Crystal, Space group, System, Theory, Result
Al5Mo, R-3c, "lithium at the molybdenum position (Li_Mo), on 1 of 8 sublattice sites", r²SCAN+SOC, substitution energy E_sub 2.20 eV
MgHg7S2Te6, Pm, -, GGA-PBEsol, density 7.242 g/cm^3; average nearest-neighbour interatomic distance 2.678 Å; a-axis length 7.991 Å; lattice constant b 4.456 Å; c lattice constant 14.78 Å; β (conventional cell) 100.2 deg
InSnS2Br, P21/m, "nanosheet, 1L", r²SCAN+rVV10, formation enthalpy -0.70 eV per atom
ZrTi5, P-62m, "(10-10) surface, 4.4 Å film", r²SCAN, E_vac − E_F 3.37 eV
IrMoTi3, Cmcm, -, PET-OMat-S (machine-learned potential), volume 15.6 Å³/atom
In2PdIrBa, P4/nmm, "neutral indium monovacancy (V_In) (4-fold site), 30 atoms/cell", GGA-PBEsol, D(E) averaged from about 0.4 eV below to about 0.4 eV above E_F 0.503 states/eV per atom
Zr4InC2Se, P-6m2, -, HSEsol+SOC, D(E) averaged from about 0.4 eV below to about 0.4 eV above E_F 0.189 states/eV per atom
TaN, P-62m, "Ce substituting for Ta (3-fold site), 1 in 18", MACE-MPA-0 (machine-learned potential), substitution energy E_sub -0.79 eV